CoCrS2Br2 (No. 11); r²SCAN+rVV10; hole mass (harmonic mean over directions) 0.885 m_e; largest spin moment on one atom 3.022 μB
ordered W0.6Mo0.4S1.4Se0.6 (No. 8), sheet, 1-layer; r²SCAN (remark: doubtful); hole mass (harmonic mean over directions) 0.482 m_e
La3LuW6O24 (No. 1); r²SCAN (remark: doubtful); hole mass (harmonic mean over directions) 4.217 m_e
CsHg2TlTe2Se2 (C2); LAK (remark: doubtful); hole mass (harmonic mean over directions) 1.943 m_e